Computed values

Within r2SCAN, Mn2Pd5Ga (Pbam) is found to have an average net Bader charge per Mn atom of 0.94 e, an average net Bader charge per Pd atom of -0.49 e and an average net Bader charge per Ga atom of 0.56 e.
Within r2SCAN+rVV10, HfInBi2 (R-3m) is found to have an average net Bader charge per Hf atom of 0.89 e, an average net Bader charge per In atom of 0.11 e and an average net Bader charge per Bi atom of -0.50 e.
Ir2Nb2Y (I4/mmm, No. 139) was studied in r2SCAN, where its average net Bader charge per Y atom equals 1.75 e, its average net Bader charge per Nb atom equals 1.14 e and its average net Bader charge per Ir atom equals -2.02 e.
CsBeUN3 (P21/m) was studied in r2SCAN, where its average net Bader charge per Cs atom equals 0.80 e, its average net Bader charge per Be atom equals 1.71 e, its average net Bader charge per U atom equals 2.52 e and its average net Bader charge per N atom equals -1.68 e.